{"formula": "BaAs2", "sg": "C2/c", "xc": "HSE06", "calculated direct band gap [eV]": 1.16}
{"formula": "La2ScCl9", "sg": "P63", "xc": "HSE06", "calculated direct band gap [eV]": 5.26, "D_calc [g/cc]": 2.66, "signed distance to the hull of all other phases (positive above) [meV atom⁻¹]": 82}
{"formula": "Na5LiO3", "sg": "C2/m", "xc": "PBE", "D_calc [g/cc]": 2.28, "cohesive energy per atom [eV/atom]": 3.08}
{"formula": "Sr3MnCrN4", "sg": "C2", "xc": "r²SCAN+rVV10", "max. atomic moment [Bohr magnetons]": 3.32, "magnetisation μ0M [T]": 0.00, "energy by which FM order is favored over the best competing order [meV per magnetic atom]": -26}